r2SCAN+rVV10 run on NiMoNb2 (1 1 0) surface [P4/mmm], 6.8 Å thick layer finished: E_vac − EF = 4.64 eV
DFT-r2SCAN run on Sn2Ru3Sc (10-10) surface [P-3m1], 7.8 Å thick layer finished: ⟨dNN⟩ = 2.648 angstrom, film thickness (nucleus to nucleus) = 6.595 angstrom, minimum atomic pair distance r_min = 2.540 angstrom
HSE06+BSE run on Al2ScAg3O6 [C2/m] finished: median optical transition energy = 5.279 eV
DFT-HSE06 run on Zr3MgN [Pmmm], neutral Zr vacancy (site 2 of 2), simulation box of 30 atoms finished: density of electronic states g(E) within roughly 0.4 eV on either side of the Fermi level = 0.484 states/eV per atom